First-principles data

Sc₂NbFe₉ [R-3m, rhombohedral] by r2SCAN + SOC → orbital magnetic moment of scandium with spins along c -0.002 Bohr magnetons, orbital magnetic moment of niobium with spins along c -0.030 Bohr magnetons, m_L(Sc) with spins along the a direction -0.003 Bohr magnetons, m_L(Nb) with spins along the a direction -0.026 Bohr magnetons
Ba₇Hf(BO₃)₆ [R-3, rhombohedral] by r2SCAN → energy separation ΔE to the next valence band 0.00 eV